DFT results

- trigonal Sr₂Ca [P-3m1, trigonal]: r2SCAN plasma frequency 0.79 eV, square root of the mean-square Fermi velocity 1.95 ×10⁵ m/s, product of electrical resistivity ρ and carrier mean free path λ 173 ×10⁻¹⁶ Ω m², ħω_p,min 0.69 eV, ħω_p (max) 0.83 eV, ρλ product along the best axis 155 ×10⁻¹⁶ Ω m²
- kermesite (antimony oxysulfide), vanadium substituting for Sb, Wyckoff site 2i, x = 0.04, y = 0.67, z = 0.13: r2SCAN+rVV10 with HSE06 band edges (remark: further charges may be stable) ΔE_b (classical, nonradiative hole capture, q = 0) 0.10 eV, peak emission energy E_em for hole capture at charge 0 (if radiative) 0.51 eV
- lead selenide (100) [Fm-3m]/silver hexafluoroantimonate (100) [Ia-3] heterojunction: r2SCAN+rVV10 with HSE06 band edges (remark: this method missed its lab check) barrier height for electrons going from AgSbF₆ to PbSe -0.05 eV
- orthorhombic V₃CrFe₂ [Cmmm, orthorhombic]: r2SCAN+SOC anisotropy constant K 0.051 MJ/m³, magneto-crystalline anisotropy energy E_MCA 0.0041 meV per magnetic atom
- cubic SrScIr₄ [F-43m, cubic]: r2SCAN Ir-site V_zz -22.3 ×10²¹ V/m², Ir-site field-gradient asymmetry parameter 0.00, magnitude of C_Q(Ir) 439 MHz, highest pure quadrupole resonance frequency of iridium 220 MHz
- Cs2PbMnCl6 [Fm-3m]: r2SCAN+SOC orbital moment μ_L of Mn with magnetisation parallel to [1 1 −1] 0.007 Bohr magnetons, orbital moment μ_L of Mn with magnetisation parallel to [1 −1 0] 0.007 Bohr magnetons
- Y2Co3Si5 [Ibam]: r2SCAN spin-wave stiffness 591 meV Å², exchange stiffness A 0.99 pJ/m
- tetragonal SrMgIrZn₂ [P4/mmm, tetragonal]: r2SCAN Ir-site V_zz 16.5 ×10²¹ V/m², Ir-site field-gradient asymmetry parameter 0.00, magnitude of C_Q(Ir) 325 MHz, highest pure quadrupole resonance frequency of iridium 162 MHz